Computed values

ferroelectric orthorhombic hafnia, Zr–vacancy complex (Zr(Hf)–V(O)), charge +1, spin 1/2, on the O site with 3 Hf at a mean 2.10 Å, about C1 symmetry, nucleus: Hf with 6 O at 2.03 to 2.18 Å, 3.88 Å from the atom with the most spin
functional: r2SCAN on HSE06 geometries
remark: the electron may be partly the host's own; the isotropic part lacks core polarization
¹⁷⁷Hf isotropic hyperfine parameter a_iso: 98.2 MHz
¹⁷⁷Hf anisotropic hyperfine parameter b (A∥ = a + 2b): 7.40 MHz

HfZrO4 (HZO) (Pc), N–Ta complex (N(O)–Ta(Hf)), polar orthorhombic phase, Hf and Zr in alternate (001) planes, charge -1, spin 1/2, on the O site with 2 Hf and 2 Zr at a mean 2.19 Å, about C1 symmetry, nucleus: Hf with 7 O at 2.03 to 2.29 Å, 3.82 Å from the atom with the most spin
functional: r2SCAN on HSE06 geometries
remark: hardly checked against measurements for such a metal; the isotropic part lacks core polarization
¹⁷⁷Hf isotropic hyperfine parameter a_iso: 2.25 MHz
¹⁷⁷Hf anisotropic hyperfine parameter b (A∥ = a + 2b): 0.45 MHz